compound, system, functional, remark, result
polar orthorhombic (Pca21) Hf₀.₅Zr₀.₅O₂ with La on 12.5% of the cation sites and compensating vacancies on 3.12% of the O sites, "zero external stress, one Hf₁₄Zr₁₄La₄O₆₂ SQS supercell, one domain, index 1 for the long axis and 3 for the polar axis, pointing along P relative to fluorite", DFT (LDA), not checked against measurements, piezoelectric strain constant d31 1.4 pm/V; piezoelectric strain constant d32 -5.0 pm/V; piezoelectric strain constant d15 2.9 pm/V; piezoelectric strain constant d24 8.5 pm/V
one Cs atom on free-standing pristine graphene, -, rev-vdW-DF2 on r2SCAN+rVV10 geometries, the same calculation in r2SCAN+rVV10 missed its lab check, "−ΔE_ads at the most stable site, relative to the free atom 1.53 eV; E_TS − E_free atom for penetration through the sheet 16.92 eV"
an O vacancy near the interface of SiO2 on Si(110), "0.2 Å into the amorphous SiO2 from interface 1, at a site bonded to 2 Si", DFT-HSE06, one site in one model; one charge is only metastable; not converged with the cell's size; this method missed its lab check; includes rebonding, mass-weighted distortion ΔQ (+2/0) 14.1 amu^½ Å
initially bare (0001) surface of α-Al₂O₃ after O → 2 Br exchange at 0.7 O sites per nm², "reaction O(surface) + 2 HBr(g) → 2 Br(surface) + H2O(g), surface area of 1.37 nm² per cell", HSE06//r2SCAN+rVV10, not checked against measurements, average reaction energy from zero to this coverage -1.65 eV